Simulation summary

[r2SCAN+SOC] CaIrSn [P4/nmm, No. 129]: V/N = 23.1 Å3/atom
[HSE03] FeCu2Al4 [I4/mmm] (remark: without LO-TO splitting): highest-frequency Γ mode without LO–TO splitting = 382 cm^-1
[PBEsol+DMFT] Sr2MnTeO6 [Fm-3m, No. 225] (remark: not the ground state): highest long-lived on-site d-electron moment in the paramagnetic (PM) phase = 4.766 Bohr magnetons, largest equal-time local magnetic moment of any d shell = 4.791 Bohr magnetons
[PBEsol] Sc6AlN7 [Immm, No. 71]: K_0 = 216 GPa
[r2SCAN] CsZn4BiAs2 [P4/mmm, No. 123], +1% uniaxial strain along [001]: near-Fermi-level density of states (DOS, window half-width ≈ 0.2 eV) = 0.074 states/eV per atom, strain energy = 0.358 meV per atom, uniaxial tensile stress (negative in compression) = 0.419 GPa
[HSE06+D3] C2F4 [P2_1/c, No. 14], at 1 GPa (remark: without LO-TO splitting): highest-frequency Γ mode without LO–TO splitting = 1957 cm^-1
[r2SCAN] CaRhSi3 [I4mm], on the lattice of CaRhGe3: electron-phonon resistivity at 300 K = 51.7 micro-ohm cm
[HSE06] InGeO3 [P-31m, No. 162]: calculated band gap = 2.73 eV
[PET-MAD-S 1.6 (machine-learned potential)] Cu3PS4 [P-43m, No. 215]: lowest ω_opt(Γ) (< 0 if imaginary) = 81.64 cm^-1
[PET-OMAD-S (machine-learned potential)] GaAlN2 [P3m1], at 3 GPa: V/N = 10.8 Å3/atom
[HSE06] Ba3MgAg2 [P4/mmm, No. 123]: K_0 = 19 GPa
[r2SCAN] ZrSi5C6 [R3], on the lattice of TiSi5C6: ⟨d_NN⟩ = 1.880 Å, mean distance between the zirconium site and the 4 closest atoms = 2.148 Å
[HSE12s] B19 MoPt: near-Fermi-level density of states (DOS, window half-width ≈ 0.2 eV) = 0.391 states/eV per atom, mean Fermi velocity ⟨v_F⟩ = 5.989 10⁵ m/s
[PBEsol] MgBeZn2Te4 [R3m], -2.4% biaxial strain in the (10-10) plane, other dimensions held: calculated E_g (direct) = 1.769 eV
[HSE06] CoPt2Ni [P2/m, No. 10], +2.4% biaxial strain in the (001) plane: V/N = 14.2 Å3/atom
[PET-OMat-S (machine-learned potential)] Ag2SnSe2Te [Cmc21]: modulus of rigidity (Hill average) = 12.65 GPa, Young's modulus (Voigt–Reuss–Hill average) = 34.30 GPa, isotropic Poisson ratio (VRH) = 0.355, polycrystalline longitudinal sound velocity = 3.171 km s⁻¹, S-wave velocity of the polycrystalline material = 1.502 km s⁻¹, Debye characteristic temperature from elastic data = 160.8 K
[r2SCAN] Ga2Al2P3Sb [C2]: calculated E_g (direct) = 1.446 eV
[r2SCAN] o-HfO2 [Pca2_1, No. 29], -3% uniaxial strain along [001]: lowest ω_opt(Γ) (< 0 if imaginary) = 130.4 cm^-1, lattice thermal conductivity at 300 K, averaged over x, y and z = 13.13 W m⁻¹ K⁻¹, isotopically pure lattice thermal conductivity κ_pure at 300 K, averaged over x, y and z = 13.18 W m⁻¹ K⁻¹; vs experimental value: unstrained HfO2 (phase not stated): thermal conductivity = 1.14 W/(m K) (298 to 698 K)
[PBEsol] Ti2PdAl3 [R-3m, No. 166]: near-Fermi-level density of states (DOS, window half-width ≈ 0.2 eV) = 0.948 states/eV per atom, near-E_F spin polarization = -9.73 %, maximum spin magnetic moment on a single atom = 0.544 Bohr magnetons
[PET-OMAD-S (machine-learned potential)] Zr2VB4 [Immm, No. 71], -1.2% biaxial strain in the (001) plane: V/N = 10.6 Å3/atom
[r2SCAN+rVV10] Sc2Zr3N4 [P-3m1, No. 164]: E_form = -1.94 eV atom⁻¹
[PBEsol] Ru2Pt [C2/c, No. 15]: calculated band gap = 0.00 eV
[HSEsol] BeZn2S2Se [P3m1]: calculated band gap = 3.02 eV
[r2SCAN] TiWCoCu [Pmmm, No. 47] (remark: without LO-TO splitting): highest-frequency Γ mode without LO–TO splitting = 335 cm^-1
[HSE06] K3ScCl6 [R-3, No. 148]: cell parameter a = 7.727 Å, unit-cell parameter c = 18.09 Å, mass per unit volume = 1.997 g/cm³, ⟨d_NN⟩ = 2.692 Å, smallest first-neighbour distance of chlorine = 2.499 Å, distance from Cl to its farthest first-shell neighbor = 2.499 Å
[HSE06] VSb2 [I4/mcm, No. 140], -1% biaxial strain in the (110) plane: near-Fermi-level density of states (DOS, window half-width ≈ 0.2 eV) = 0.439 states/eV per atom, strain energy = 3.259 meV per atom, average in-plane stress (tensile positive) = -2.800 GPa
[r2SCANh] LiGaGeSeS3 [P1, No. 1]: calculated band gap = 3.58 eV
[PBEsol] CsMgAgSe2 [Cmme, No. 67]: Debye characteristic temperature from elastic data = 153.6 K
[r2SCAN+rVV10] Fe2CoGe [C2/m, No. 12]: near-Fermi-level density of states (DOS, window half-width ≈ 0.4 eV) = 0.660 states/eV per atom, near-E_F spin polarization = -45.75 %, maximum spin magnetic moment on a single atom = 2.873 Bohr magnetons
[r2SCAN] TiCu3 [Pm-3m, No. 221]: calculated band gap = 0.00 eV
[rVV10] MgMoSe4 [C2/c, No. 15], -3% biaxial strain in the (010) plane: V/N = 24.6 Å3/atom
[r2SCAN] MgYAuGa [F-43m, No. 216], +2% uniaxial strain along [110]: lowest ω_opt(Γ) (< 0 if imaginary) = 78.39 cm^-1